{"formula": "Ca₈P₅Br", "sg": "No. 82", "xc": "r²SCAN + spin-orbit coupling", "spin-orbit-induced spin splitting in the valence band [meV]": 0.00, "conduction-band spin splitting Δc [meV]": 1}